Simulation summary

clean (100)-oriented TiN surface, Si atom (in Cl2Si; bonded to 2 Cl, and to N and Ti of the surface) of the adsorbed product of the step SiCl3* → SiCl2* + Cl* (earlier: Si2Cl6 dissociates at its bond to SiCl3; SiCl3 = trichlorosilyl), 0.86 nm⁻² coverage
functional: r2SCAN ΔSCF on r2SCAN+rVV10 geometries
remark: not checked against measurements; the program warned about the relaxation's electronic state; the product may have lower forms
EB(Si 2p3/2) + Φ(adsorbate-free surface) − EB(Si 2p3/2, Si bonded to 3 Cl and Si in Si2Cl6 gas): -5.34 eV
initial-state part of the Si 2p3/2 XPS chemical shift relative to silicon with 3 Cl and one Si as bonded neighbors in Si2Cl6 vapor (work function of the surface before adsorption added): -2.78 eV
core-hole relaxation part of the work-function-corrected ΔEB(Si 2p3/2) w.r.t. Si attached to 3 Cl and Si in gas-phase Si2Cl6 (adsorbate-free surface's φ added): -2.56 eV

AlH(CH3)2 adsorbate on the CoAl(110) slab with mixed Al–Co termination and a pre-existing adlayer of 3.3 PF3 units per nm², in-plane cell area 0.91 nm²
functional: rev-vdW-DF2
remark: a pose with a barely broken bond is lower; an adsorbed state may be short-lived; only a state on top of the layer, and a chemisorbed one may have been missed; it may split as it lands
net charge of the adsorbed species by Bader analysis: 0.03 e
change in work function due to adsorption: 0.01 eV
highest harmonic wavenumber of the adsorbate: 3016 1/cm

β-Ga2O3 (No. 12), indium incorporated on the gallium sublattice complexed with an oxygen interstitial, charge -2, on the O site with 3 Ga at 1.84 to 1.94 Å and the Ga site with 6 O at 1.94 to 2.07 Å, atom: In with 7 O at 2.12 to 2.28 Å, part of the defect
functional: PBEsol ΔSCF on r2SCAN geometries
remark: such values missed their lab check, which had only other elements
In 3d XPS chemical shift vs. In on the Ga site (q = 0): -0.87 eV

the aqueous oxidation of the Si-Si bond of SiHF2-SiH3 (a cluster model of silicon) by H2O2 with HF, 3 further explicit waters, etchant at 1 mol/L, its parts already together, multistep oxidation
functional: DLPNO-CCSD(T)/CBS//B3LYP-D4 plus ωB97M-V/SMD solvation
remark: this method missed its lab check
Gibbs free energy of association of the separated reactants into the reactant complex at 25 °C: 25.1 kJ/mol
ΔG(INT) vs. separated reactants (adduct, 25 °C): 47.1 kJ/mol
ΔG of the second saddle point relative to separated reactants, 2 new Si-O bonds, Si-Si and O-O bond rupture, 25 °C: 62.7 kJ/mol
product-complex free energy at 25 °C, referenced to the free reactants: -554.5 kJ/mol

amorphous Ga-Zn-O with Ga:Zn = 1:1, Ga atom (bonded to 5 O; 2.59 Å from the defect) at interstitial H (charge -1; as a hydroxyl; nearest metals Ga at 2.5 Å, Ga at 2.6 Å, Zn at 2.6 Å, Zn at 2.9 Å and Zn at 3.4 Å)
functional: DFT-r2SCAN
remark: not checked against measurements; a learned potential made the glass; metals trap two of the electrons; includes a lasting rearrangement of the glass; without the cell's charged background, about 0.2 eV higher per unit of positive charge; with the core hole its sign may differ
ΔEB(Ga 1s, initial state) with respect to the pristine-film Ga average: -0.03 eV
defect-induced initial-state shift in the Ga 1s binding energy of the same atom: 0.25 eV

gas-phase abstraction reaction between Rh(Me-amd)(CO)2 and chlorine atoms producing Rh(CH3NC(CH3)NCH2)(CO)2 plus HCl, Me-amd: N,N'-dimethylacetamidinate
functional: PBE0-D3(BJ)//ωB97X-D3(BJ)
remark: the same calculation in ωB97M-V missed its lab check on activation energies; the saddle lies below the separated products
enthalpy barrier at 298 K with respect to the free reactants on the doublet potential energy surface: -79.7 kJ/mol

orthorhombic (Pca2_1) HfO2(001) ferroelectric capacitor with Nb-terminated NbN(111) electrodes at zero bias, 8 cation layers, rock-salt NbN strained to match the film, abrupt interfaces, single domain, polarization referenced to cubic fluorite
functional: PBEsol on r2SCAN+rVV10 geometries
remark: the same calculation in r2SCAN+rVV10 missed its lab check; includes any change in the interface's bonding
Φn(P away from electrode) − Φn(P toward electrode): -0.81 eV

interstitial H in amorphous In-W-Zn oxide (In:W:Zn = 3:1:2), charge +1, as a hydroxyl whose O is bonded to In at 2.10 Å, In at 2.16 Å, with the next O 2.3 Å from H
functional: DFT-r2SCAN
remark: a learned potential made the glass; this method's wavenumbers just missed their lab check
ω(O-H), harmonic stretch: 3752 1/cm
d_O-H: 0.965 angstrom
net Bader charge of H: 0.58 e

CH3CH2I on CO-precovered Ir(111) (7.8 CO/nm²), in-plane cell area 1.03 nm²
functional: RPBE//rev-vdW-DF2
remark: the same calculation in rev-vdW-DF2 missed its lab check on clean surfaces; the layer rearranges into a higher form than its reference, and a lower one may exist
adsorption energy E_ads (negative = bound): 0.60 eV
coverage-induced change in adsorption energy from the clean surface (positive if weaker): 0.75 eV

amorphous In-Ga-O with In:Ga = 1:2, O atom (bonded to 3 Ga; 3.75 Å from the defect) at interstitial H (charge -1; as a hydroxyl; nearest metals Ga at 2.4 Å, Ga at 2.6 Å, In at 2.7 Å, Ga at 2.9 Å and In at 2.9 Å)
functional: LAK on r2SCAN geometries
remark: such values missed their lab check; a learned potential made the glass; metals trap two of the electrons, and in HSE06 such forms are almost never as stable as charge +1; includes a lasting rearrangement of the glass
¹⁷O C_Q: 6.78 MHz

TeCl⁺ + NiPr2 dissociation channel of isolated TeCl(NiPr2)⁺
functional: ωB97M-V//ωB97X-D3(BJ)
remark: not checked against measurements; the ion is at best metastable
ΔE of dissociation at 0 K: 3.24 eV

Ti substituting for Al at the coincidence interface of NiAl(110) with N-terminated wurtzite AlN(000-1), substituting for Al 0.9 Å from the interface plane, one solute atom per 0.93 nm², matched at 8:11 surface cells, rotated by 12.4°, AlN strained by 3.7% and -2.7%
functional: DFT-r2SCAN
remark: not checked against measurements; an idealized interface, with no sites tried inside the AlN
energy change on moving the solute from a substitutional site in bulk NiAl to the segregation site: -0.21 eV

bixbyite In2O3 (Ia-3), Os on In's site, charge +2, spin 3/2, on the In site with 6 O at a mean 2.18 Å, about S6 symmetry, nucleus: O with 4 In at 2.16 to 2.21 Å, 4.49 Å from the atom with the most spin, mean of 6 alike
functional: DD-PBE0 on HSE06 geometries
¹⁷O A_iso: -0.29 MHz
uniaxial hyperfine constant b of the oxygen-17 nucleus (A∥ = a + 2b): -0.18 MHz
oxygen-17 quadrupole coupling constant (QCC): 0.99 MHz
Voronoi atomic spin population ρ: 0.003 electrons

rutile SnO2 (No. 136), gallium incorporated on the tin sublattice complexed with tantalum incorporated on the tin sublattice, charge +1, spin 1/2, about Cs symmetry, nucleus: Sn with 6 O at 2.03 to 2.21 Å, 2.21 Å from the atom with the most spin
functional: DFT-HSE06
remark: the isotropic part lacks core polarization
A(¹¹⁹Sn) principal value (smallest in magnitude): 90.6 MHz
¹¹⁹Sn HFC tensor principal value (second largest in magnitude): 95.8 MHz
principal ¹¹⁹Sn hyperfine coupling constant of largest magnitude: 111 MHz

2H-AlN, potassium incorporated on the aluminum sublattice, N↑ − N↓ equivalent to 0 μB at q = +2 and 1 μB at q = +1
functional: DFT-HSE06
remark: the spin is unsure; may be a broken-symmetry spin state
offset ΔQ of the potential energy curve minima for charge states +2 and +1: 1.21 amu^½ Å
maximum atomic displacement between charge states +2 and +1: 0.10 angstrom

NbAl3 (I4/mmm), D022 structure, in tension along [001], other stresses relaxed
functional: DFT-r2SCAN
remark: past the first instability in r2SCAN
shortest interatomic distance d(Nb–Al) at the highest stress for pairs that were neighbours before straining: 2.67 angstrom
d_max(Nb–Al) at peak stress over pairs that are neighbors at zero strain: 3.28 angstrom
shortest Al–Al bond length at peak stress among bonds present in the unstrained crystal: 2.67 angstrom
longest Al–Al bond length at peak stress (bonds as defined in the unstrained crystal): 3.28 angstrom

zinc blende GaAs, silicon incorporated on the arsenic sublattice complexed with a vacant gallium site, N↑ − N↓ equivalent to 0 μB at q = -2 and 1 μB at q = -3
functional: DFT-r2SCAN
remark: the pair isn't bound at some charges; such barriers missed their lab check, and real ones can be far lower
Eb,n (classical, CC diagram, q = -2 before capture): 0.01 eV
Marcus activation energy for electron capture by the defect in charge state -2: 0.01 eV
Marcus barrier for valence-band hole capture by the -3 charge state: 1.32 eV

H interstitial in 3:1:2 (In:Sn:Zn) amorphous In-Sn-Zn oxide
functional: DFT-r2SCAN
remark: a learned potential made the glass; not checked against measurements; the RPA puts such levels lower in energy; some of its traps are shallow in r2SCAN, and may ionise in a larger cell
standard deviation among sites of the thermodynamic charge transition level (+1/-1): 0.14 eV
site-to-site variation (standard deviation) of the +1/-1 level, after any energetically favourable hop at each charge: 0.13 eV

Ti (No. 194), selenium on the titanium sublattice at the γus configuration for (10-10) slip by 1/3[-12-10]
functional: DFT-r2SCAN
remark: this method probably overstates the magnetism
distance between selenium and its closest atom, for Se on the site nearest the fault plane: 2.628 angstrom
dNN(Se) far from the fault: 2.837 angstrom

[Pt(NH3)(OH)4(H2O)] in aqueous solution, singlet octahedral complex
functional: ωB97M-V/SMD//B3LYP-D4 with no outer waters
IAO charge on Pt: 1.70 e
intrinsic atomic orbital charge on the ammonia ligand: 0.33 e
average net charge per OH⁻ ligand from IAO population analysis: -0.56 e
net IAO charge on the coordinated water molecule: 0.20 e
partial charge on the most positive H atom from intrinsic atomic orbital analysis: 0.445 e

splitting of the Hf–N bond of HfF3-NHHf(OH)3 (a molecular model of the oxidised surface of hafnium nitride) on reaction with HCl in water, explicit solvation by 3 extra waters, 1 molar etchant in preassociated form, bond from metal to entering group formed first
functional: LC-ωPBE-D3(BJ)/SMD//B3LYP-D4
remark: this method missed its lab check; the metal has fewer neighbors than in many solids, so may react far more easily than its film; the metal may hold too few waters; ωB97M-V's barriers on metals are below measured ones; forms with a further bridge, which can be much lower, were left out
ΔG‡(25 °C, largest rise from reactants or any earlier minimum): 70.3 kJ/mol
log10 of the per-bond transition state theory rate in s⁻¹ at 25 °C with 1 M preformed etchant complex: 0.5

Si (No. 227), Si-site Mn impurity at the 30-degree Shockley partial dislocation, Burgers vector 1/6⟨112⟩, line along ⟨110⟩, glide plane (111), core structure: glide set, with its core atoms paired along the line, one defect per 15.4 Å of line
functional: DFT-r2SCAN
remark: this method missed its lab check
binding energy to the dislocation (positive = attractive) for a mid-gap Fermi level, charge state -1 at the core and 0 in the bulk: 0.94 eV
segregation energy to the dislocation for charge state 0, sign chosen so that positive means attraction: 0.90 eV
segregation energy to the dislocation for charge state -1, sign chosen so that positive means attraction: 1.06 eV

bare (101) surface of anatase TiO2, surface Ti atom (bonded to 5 O, and to F of the adsorbate; 0.8 Å below the adsorbate-free surface's top heavy atom) beside intact adsorbed CHF3, 0.86 nm⁻² coverage
functional: r2SCAN+rVV10
distance from Ti to its nearest bonded O neighbour: 1.80 angstrom
maximum Ti–O bond length: 2.04 angstrom
length of the Ti-F bond to the adsorbed species: 2.37 angstrom

InGaZnO4 (amorphous, quench rate = 3 K/ps), O atom (bonded to 3 In and 1 Zn; 2.58 Å from the defect) at an O vacancy with one H 4.4 Å away (charge +1; as H on metal; the missing O was bonded to 2 Ga and 1 Zn; the metals nearest to the vacant site are Ga at 1.8 Å, Ga at 2.0 Å, Zn at 2.7 Å, Zn at 2.9 Å and Zn at 3.2 Å)
functional: DFT-r2SCAN
remark: not checked against measurements; a learned potential made the glass; without the cell's charged background, about 0.2 eV higher per unit of positive charge; with the core hole its sign may differ
ΔEB(O 1s, initial state) with respect to the pristine-film O average: -0.46 eV
defect-induced initial-state shift in the O 1s binding energy of the same atom: -0.62 eV

amorphous In-Zn-O with In:Zn = 2:1, Zn atom (bonded to 4 O; 3.16 Å from the defect) at an O vacancy holding one H (charge +1; as H on metal; the missing O was bonded to 3 In; nearest metals In at 2.1 Å, In at 2.2 Å, In at 2.5 Å, Zn at 3.1 Å and Zn at 3.1 Å)
functional: DFT-r2SCAN
remark: not checked against measurements; a learned potential made the glass; without the cell's charged background, about 0.2 eV higher per unit of positive charge; with the core hole its sign may differ
ΔEB(Zn 1s, initial state) with respect to the pristine-film Zn average: 0.52 eV
defect-induced initial-state shift in the Zn 1s binding energy of the same atom: 0.17 eV

InP (No. 216), substitutional As on the In site at the P-core 90° Shockley partial, Burgers vector 1/6⟨112⟩, line along ⟨110⟩, glide plane (111), core structure: glide set, with the double-period reconstruction, one defect per 16.7 Å of line
functional: DFT-r2SCAN
remark: this method missed its lab check in Si
defect–dislocation binding energy at EF = EV + 0.49 eV, positive for attraction: 1.01 eV
defect–dislocation binding energy at EF = EV + 1.03 eV, positive for attraction: 1.59 eV

ZnF2(110) with a single extra ZnF2 formula unit, ligand transfer F* + HCl → Cl* + HF, which hands Cl to the added Zn atom (originally bonded to 5 F), surface area of 1.65 nm² per cell
functional: rev-vdW-DF2//r2SCAN+rVV10
remark: not checked against measurements; the product has a lower form
energy of reaction between the separated reactants and the separated products: -0.21 eV
E_des of the gaseous product: 0.67 eV

reaction Ni(tmeda)Cl2* + Al(N(CH3)2)2* → Ni(tmeda)Cl* + Al(N(CH3)2)2Cl* on Al-terminated NiAl(100), tmeda: tetramethylethylenediamine
functional: rev-vdW-DF2
remark: the barrier may be far too high, as the path may not begin at the reactant's lowest pose
length of the breaking Ni-Cl bond in the transition state: 3.03 angstrom
dTS(Cl-Al), forming bond: 3.79 angstrom
imaginary frequency of the transition state (magnitude, rigid slab): 65 1/cm
ZPE difference between transition state and initial state: -0.04 eV

perovskite (CaTiO3)_8 containing 1 Ca-site Na and 1 O-site F, lowest-energy configuration found, zero stress, space group Pm, pseudocubic axes a ≤ b ≤ c, single-domain response at 0 K and constant strain
functional: r2SCAN+rVV10 with PBEsol's Born charges and ε∞
remark: this method missed its lab check; the perovskite cell's tilts and polarity may come from its cation order; the cell is polar, so this may be a frozen ferroelectric's response; r2SCAN+rVV10 overestimates undoped CaTiO3's permittivity
b-axis relative permittivity between −1 and +1 MV/cm: 129
b-axis polarisation at 1 MV/cm relative to zero field: 11.31 μC cm⁻²
charged energy density for a b-axis field of 1 MV/cm: 4.58 J/cm³

low-cristobalite SiO2(101) (single-silanol coverage: 4.9 nm⁻²), band of the symmetric Si-C stretch of CH3 bonded to Si (mixed with the motion of the slab's own bonds; symmetric Si-O stretch of O bonded to two Si; one mode per cell) at the reacting site after the step O-H* + SiMe3(OEt) → O-SiMe2(OEt)* + CH4, in-plane cell area of 1.6 nm²
functional: DFT-PBEsol
remark: not checked against measurements; the product may have lower forms; less sure, as it couples to atoms that were held
out-of-plane IR intensity per cell: 6.8 km/mol

adsorbate-free amorphous Al2O3, one impact of a neutral 25 eV Ar atom, 0 K slab, normal-incidence trajectory whose line lies 0.83 Å from O 1.5 Å under the top and 1.21 Å from Al 1.9 Å under the top
functional: r2SCAN molecular dynamics
remark: not checked against measurements; one trajectory, not a mean; a learned potential made the glass
number of unrestored bonds in the slab between the remaining atoms, after relaxing: 1
newly formed bond count in the slab among the atoms that remain, after relaxation: 8

single Ta atom adsorbed at the B step edge (triangular microfacet) of Co(0001)
functional: transition-state theory on r2SCAN+rVV10 with RPBE's prefactor
remark: this method missed its lab check on barriers
edge-diffusion jump rate per path along the base of the step at 25 °C: 1.9e+07 s⁻¹
edge-diffusion jump rate per path along the base of the step at 100 °C: 1.8e+08 s⁻¹
edge-diffusion jump rate per path along the base of the step at 250 °C: 2.3e+09 s⁻¹
edge-diffusion jump rate per path along the base of the step at 400 °C: 9.7e+09 s⁻¹